Calculated properties

An N atom (bonded to 2 C and Zr, and to Si of the surface) of intact adsorbed Zr(NMe2)4 on SiO2 (amorphous, 4.1 surface OH per nm²) (coverage 0.69 × 10¹⁴ cm⁻²) was studied in r²SCAN ΔSCF on r²SCAN+rVV10 geometries (remark: its lab check passed, but had no case like this; one small patch, and a learned potential made the glass; the surface is metastable, as it has a lower form; at best metastable, as a reacted form is lower), where its N 1s BE (vs. E_vac of the adsorbate-free surface, one-point calibration to experiment) equals 403.71 eV. A surface N atom (bonded to 2 Si, and to Al of the adsorbate; 0.3 Å below the adsorbate-free surface's top heavy atom) beside intact adsorbed AlMe2Cl on beta-Si3N4 (0001) (clean surface) (coverage 0.67 × 10¹⁴ cm⁻²) was studied in r²SCAN ΔSCF on r²SCAN+rVV10 geometries (remark: its lab check passed, but had no case like this; the surface is metastable, as it has a lower form; at best metastable, as a reacted form is lower), where its N 1s BE (vs. E_vac of the adsorbate-free surface, one-point calibration to experiment) equals 403.00 eV, its N 1s CLS relative to the substrate component equals 0.36 eV, its N 1s CLS in the initial-state approximation, relative to the substrate peak equals 0.23 eV and its ΔBE_final(N 1s) vs. substrate peak equals 0.13 eV. Within r²SCAN ΔSCF on r²SCAN+rVV10 geometries, an N atom (bonded to N and O) of intact adsorbed N2O on HfO2 (amorphous, 6.7 surface OH per nm²) (coverage 0.84 × 10¹⁴ cm⁻²) (remark: its lab check passed, but had no case like this; one small patch, and a learned potential made the glass; less sure, as electrons probably drifted into a level that the hole pulls down; functionals disagree widely) is found to have a N 1s BE (vs. E_vac of the adsorbate-free surface, one-point calibration to experiment) of 410.48 eV. An N atom (in C6H18N3Sn; bonded to 2 C and Sn; one of 2 alike) of reacted Sn(NMe2)4 (split into C6H18N3Sn (on Ru) and C2H7N (with H from the slab, with no bond to the surface)) on Ru(0001), with a full layer of H in fcc hollows (coverage 0.99 per nm²) was studied in PBEsol ΔSCF on r²SCAN+rVV10 geometries (remark: its lab check passed, but had no case like this; other products may be lower; a charge-transfer final state, so the main line may lie higher), where its N 1s BE (vs. E_F, one-point calibration to experiment) equals 397.57 eV. Within HSE06 ΔSCF on r²SCAN+rVV10 geometries, a surface N atom (bonded to 3 Al, and to Si of the adsorbate; 0.2 Å above the adsorbate-free surface's top heavy atom) beside the adsorbed product of the step SiMe3(NMe2) → SiMe3* + NMe2* on clean AlN(10-10) surface (coverage 1.08 × 10¹⁴ cm⁻²) (remark: its lab check passed, but had no case like this; the product may have lower forms) is found to have a N 1s BE (vs. E_vac of the adsorbate-free surface, one-point calibration to experiment) of 401.92 eV and a N 1s CLS relative to the substrate component of 0.80 eV. Within r²SCAN ΔSCF on r²SCAN+rVV10 geometries, an N atom (in C2H6N; bonded to 2 C, and to Si of the surface) of reacted Sn(NMe2)4 (split into C6H18N3Sn (on Si) and C2H6N (on Si)) on bare Si(100), with buckled dimers (p(2×2)) (coverage 0.85 per nm²) (remark: its lab check passed, but had no case like this; other products may be lower) is found to have a N 1s BE (vs. E_vac of the adsorbate-free surface, one-point calibration to experiment) of 403.50 eV. A surface N atom (bonded to 5 Ti, and to B of the adsorbate; 0.1 Å above the adsorbate-free surface's top heavy atom) beside intact adsorbed BF3 on clean TiN(100) surface (coverage 0.86 × 10¹⁴ cm⁻²) was studied in RPBE ΔSCF on r²SCAN+rVV10 geometries (remark: its lab check passed, but had no case like this), where its N 1s BE (vs. E_F, one-point calibration to experiment) equals 397.24 eV and its N 1s CLS relative to the substrate component equals 0.02 eV. Within PBEsol ΔSCF on r²SCAN+rVV10 geometries, an N atom (bonded to 2 C and Si, and to Al of the surface) of intact adsorbed SiMe3(NMe2) on clean α-Al2O3(0001) (coverage 0.73 × 10¹⁴ cm⁻²) (remark: its lab check passed, but had no case like this) is found to have a N 1s BE (vs. E_vac of the adsorbate-free surface, one-point calibration to experiment) of 405.02 eV.